H₂O* + Cl* → HCl* + OH* step on the (0001) surface of Ru | RPBE//rev-vdW-DF2 (remark: only an estimate, as no saddle converged) | transition-state energy relative to the separately adsorbed reactants 1.52 eV
unsupported (-111) nanosheet comprising 5 cationic layers of m-HfO₂ (P21/c), with 2 × (O replaced by NH) on each face per 44 Å² cell | r2SCAN+rVV10 (remark: not checked against measurements) | surface stress fxx (x along the 6.69 Å cell edge, tensile > 0) 3.40 N/m | tension-positive surface stress at right angles to the cell's 6.69 Å side 2.77 N/m | absolute in-plane shear surface stress parallel to the 6.69 Å cell edge 0.08 N/m
CH₃C(C)CH₃* dissociation to CH₃C(C)CH₂* + H* on the CoAl(110) surface exposing both Al and Co | optB88-vdW//rev-vdW-DF2 (remark: the same calculation in rev-vdW-DF2 missed its lab check) | ETS − EIS, with the adsorbed reactant as initial state 1.07 eV
CoCl adsorbed on the Co/Si termination of CoSi(100) | RPBE//rev-vdW-DF2 (remark: the same calculation in rev-vdW-DF2 missed its lab check) | E_form (ref. Co(s), HCl(g), H₂(g)) -0.59 eV
diamond cubic elemental silicon, silicon self-interstitial complexed with a substitutional indium dopant, in its lowest form at each charge | DD-r2SCAN | E(+/0) - E_VBM 1.01 eV | pressure dependence of the (+1/0) level above EV, d(ET − EV)/dP -3 meV/GPa | pressure coefficient of the energy separation from the (+1/0) level up to the CBM -14 meV/GPa
wurtzite GaN alloyed with B at 12.5% of the cation sites, stress-free, one quasi-random Ga42B6N48 cell, uniform polarization reversal through the layered hexagonal structure | GGA-PBEsol (remark: the same calculation in r2SCAN+rVV10 missed its lab check; real films switch at far lower fields) | intrinsic Ec from the steepest slope of the path (forward) 36.6 MV/cm | intrinsic switching field from the maximum slope of the energy path, backward 36.5 MV/cm
AuAl2 (space group Fm-3m), H trapped at a vacancy of Au, H next to 4 Al | PBEsol on rescaled r2SCAN geometries (remark: not checked against measurements) | vacancy trapping energy of interstitial hydrogen neglecting zero-point energy (positive when trapping is favorable) 0.91 eV | zero-point-corrected vacancy binding energy E_bind of interstitial H (ZPE from r2SCAN, positive when binding is favorable) 1.00 eV
clean amorphous InGaZnO₄, surface O atom (bonded to Ga, and to C of the adsorbate; 0.3 Å below the adsorbate-free surface's top heavy atom) beside reacted CF2 (split into CF (on Ga and O) and F (on Ga and Zn)), coverage 0.86 per nm² | PBEsol ΔSCF on r2SCAN+rVV10 geometries (remark: its lab check passed, but had no case like this; one small patch, and a learned potential made the glass; other products may be lower; less sure, as electrons probably drifted into a level that the hole pulls down) | O 1s binding energy (referenced to the vacuum level of the adsorbate-free surface, calibrated to one measured line) 539.72 eV | O 1s binding energy shift relative to the substrate peak 3.63 eV
reaction NiCp(NO)* → Ni(NO)* + (Cp)* on Si-terminated NiSi2(111) | rev-vdW-DF2 (remark: this method missed its lab check) | ETS − EIS, with the adsorbed reactant as initial state 0.23 eV | transition-state level on the energy profile, with the gas-phase reactant as zero -1.31 eV
Ir(111), with a quarter layer of O in fcc hollows (2×2), surface Ir atom (bonded to H and 9 Ir; 1.2 Å below the adsorbate-free surface's top heavy atom) beside intact adsorbed SiMe3(NMe2), coverage 0.98 per nm² | r2SCAN on r2SCAN+rVV10 geometries (remark: at best metastable, as a reacted form is lower) | net Bader charge of the iridium atom in the ground state -0.04 e | net Bader charge of the core-ionized iridium atom, core-hole charge included -0.20 e
wurtzite AlN doped with Zr (6.25% of cation sites), charge-compensated by cation vacancies (2.08% of cation sites), stress-free, one quasi-random Al44Zr3N48 cell | r²SCAN | √(C33^D/ρ) 10.20 km/s
β-phase Si₃N₄(0001) with surface group densities of 6.0 nm⁻² (NH₂) and 6.0 nm⁻² (NH), reaction N-H* + Ir(acac)3 → N-Ir(acac)2* + Hacac (first ligand exchange), 1.50 nm² cell | RPBE//r2SCAN+rVV10 (remark: r2SCAN+rVV10 missed its lab check on barriers; a structure isn't fully relaxed) | apparent activation energy (TS relative to the separated reactants) 2.51 eV
reaction in water in which peracetic acid oxidizes the Si–Si bond of SiH₂(OH)–SiH₃ (a molecular model of silicon), 3 further explicit waters, etchant at 1 mol/L, multistep oxidation | PBE0-D3(BJ)/SMD//B3LYP-D4 (remark: this method missed its lab check) | Gibbs free energy of association of the separated reactants into the reactant complex at 25 °C 15.8 kJ/mol | ΔG(separated reactants → intermediate adduct) at 25 °C 70.1 kJ/mol | Gibbs free energy of TS2 (Si–O bond formation, Si–Si and O–O bond cleavage) relative to the separated reactants at 25 °C 74.0 kJ/mol | free energy of the product complex with respect to the isolated reactants at 25 °C -499.6 kJ/mol
fourth intermediate in the aqueous cleavage of the Si-N bond of Si(NH2)3-NHSiF3 (a cluster model of silicon nitride) by acid hydrolysis with H3O⁺, 3 further explicit waters, etchant at 1 mol/L, associative path; at this point: adduct | B3LYP-D4/C-PCM | Si–N_LG distance (LG: leaving group) 1.809 Å
monoclinic (P21/c) ZrO2 with Yb on 18.8% of the cation sites and compensating vacancies on 4.69% of the O sites, stress-free, one quasi-random Zr26Yb6O61 cell | HSE (remark: not checked against measurements; the monoclinic phase is strongly distorted; 4f levels left out) | calculated bandgap (counting any defect levels) 5.29 eV
an extra Sn atom in amorphous Ta75Si25, relaxed from the largest voids, mean over sites | PBEsol on r2SCAN geometries (remark: the same calculation in r2SCAN missed its lab check; a learned potential made the glass; single hops understate the barrier to diffusion) | Em of the easiest single hop 1.42 eV | solution energy at the transition state of the lowest-barrier hop (bulk Sn reference) 3.33 eV